DFT results

Calculations on the reaction Ru(dmbd)(CO)3 → C9H9O3Ru* + H* (by C-H scission; Ru(dmbd)(CO)3 = tricarbonyl(2,3-dimethylbutadiene)ruthenium) at a full inhibitor layer of acetylacetone (enol) (bound by Hacac → C5H7O2* + ½ H2; 2.5 per nm²), less one molecule per cell, on bare Ru(0001) surface (in-plane cell area 1.57 nm²) with r2SCAN+rVV10 (remark: the inhibitors move aside, over an unknown barrier) yield a Bader charge of the reacting Ru atom at the transition state of 0.09 e, a Bader charge of the reacting C atom at the transition state of -0.39 e and a Bader charge of the reacting H atom at the transition state of -0.05 e.